DFT results

| Formula | Space group | experiment | Functional | Result |
|---|---|---|---|---|
| zincblende InP | - | a = 5.869 Å (zincblende, table headed low temperature), density 4.81 g/cm³ (cubic, 300 K) | PBE | length of lattice vector a 5.954 angstrom; ρ 4.587 g/cm³; avg. NN distance r_NN 2.578 angstrom |
| ordered Hf0.5Zr0.5GeO4 | Pm | - | SCAN | CBM effective mass 0.78 m0 |